Within DD-PBE0 on HSE06 geometries, substitutional bismuth adjacent to substitutional selenium in diamond cubic Si (charge 0, spin 1/2, about C3v symmetry, nucleus: Se with 3 Si at 2.42 to 2.44 Å and 1 Bi at 3.16 Å, part of the defect, 2.42 Å from the atom with the most spin) (remark: probably depends on the cell's size; the isotropic part lacks core polarization) is found to have a selenium-77 isotropic hfcc of 758 MHz and a ⁷⁷Se dipolar hyperfine constant T (A∥ = A_iso + 2T) of 18.5 MHz.